Computed values

HfSe₁₀Sn₄ in C2/m, substitutional antimony impurity at the selenium site (site 4 of 5), site fraction 1/20
functional: SG4
remark: doubtful: it includes the strain energy of another functional's geometry
energy of substitution: 1.4 eV